{"formula": "lead dioxide (PbO2)", "sg": "Pnma", "xc": "r²SCAN+rVV10", "shear modulus μ [GPa]": 44, "Young's modulus [GPa]": 118}
{"formula": "corundum-type indium(III) oxide", "sg": "R-3c", "xc": "r2SCAN", "lattice thermal conductivity along the most conductive direction at room temperature (BTE, r2SCAN) [W/(m·K)]": 16.08}
{"formula": "Zn5Te4S", "sg": "Imm2", "xc": "strained cells' levels (r²SCAN, without spin-orbit coupling)", "deformation potential Ξ of the conduction band [eV]": 5.5}
{"formula": "CePa2O7", "sg": "R-3m", "xc": "r²SCAN+rVV10", "magnetic moment [Bohr magnetons per atom]": 0.00}
{"formula": "Sc2MoO6", "sg": "P321", "xc": "r2SCAN", "high-frequency dielectric constant ε∞": 5.39, "lowest optical phonon frequency ω_opt(Γ) [cm⁻¹]": 40, "max. Gamma-point phonon frequency (incl. LO/TO splitting) [cm⁻¹]": 816, "average frequency ω_avg of the polar lattice vibrations [cm⁻¹]": 86, "lowest principal value of static εr": 38.2}
{"formula": "CsSbSe2", "sg": "P21/c", "case": "(011) surface", "xc": "r²SCAN+rVV10", "surface formation energy [J/m^2]": 0.25}
{"formula": "Li4Ba3Bi4", "sg": "Immm", "xc": "r²SCAN, with independent particles", "k_film(365 nm)": 2.65, "thin-film refractive index (n) at λ = 365 nm": 3.14}
{"formula": "zinc-blende GeSi", "sg": "F-43m", "xc": "Boltzmann transport at a constant relaxation time (r²SCAN's bands fitted to HSE06's, with spin-orbit coupling)", "conductivity effective mass m*c at 600 K for a hole concentration of 10²¹ cm⁻³ [mₑ]": 0.36, "thermoelectric power for 10²¹ holes/cm³ at 600 K assuming a constant relaxation time [μV/K]": 61.6, "thermoelectric power factor (PF) anisotropy ratio, best/worst axis, with electron doping optimized for the best axis (T = 600 K)": 1.0, "p-type power factor anisotropy at 600 K (best-axis peak over worst-axis value at the same doping)": 1.0, "electron complexity factor at 600 K and n = 10²¹ cm⁻³": 6.8, "complexity factor Nv*K* for p-type doping of 10²¹ carriers/cm³ at 600 K": 5.0}
{"formula": "BaCu2GeSe4", "sg": "P3121", "xc": "r²SCANh", "mean atomic volume [A^3/atom]": 25.0}
{"formula": "HfCoGa2", "sg": "I4mm", "xc": "r2SCAN", "ωp,mid/ωp,max (principal values)": 1, "solar absorption efficiency of a flat surface [%]": 48, "light transmittance τv of a layer of thickness 10 nm under daylight illumination [%]": 20, "Q_LSP (−ε′/ε″) at 633 nm": 0.00, "spectral reflectance at 633 nm [%]": 51, "reflectance difference between polarizations at 633 nm [points]": 1}
{"formula": "DyCuOSe", "sg": "P4/nmm", "xc": "HSE06", "remark": "4f levels left out", "theoretical minimum direct band gap [eV]": 2.40, "theoretical SOC-corrected band gap [eV]": 2.33}
{"formula": "Mg3NiO4", "sg": "Pm-3m", "xc": "Boltzmann equation in the hybrid HSE06", "remark": "without scattering by spins", "κL,max/κL,min at room temperature (HSE06, BTE)": 1.00}